Computed values

Crystal & System & Theory & Remark & Result \\
\hline
near-interface V_Mo in a-HfO2/1L MoS2 & 3.0 Å into the monolayer MoS2 from interface 1, at a site bonded to 6 S & HSE06+D3(BJ) & one site in one model; the carrier is trapped on other atoms nearby; this method missed its lab check & isotropic Mo-95 hyperfine coupling of the atom with the most spin (charge state +3) 33.0 MHz \\
S vacancy plus Cl close to the interface between amorphous SiO2 and a MoS2 monolayer & 1.5 Å into the monolayer MoS2 from interface 1 & HSE06+D3(BJ) & one site in one model; this method missed its lab check & isotropic Mo-95 hyperfine coupling of the atom with the most spin (charge state 0) 73.5 MHz \\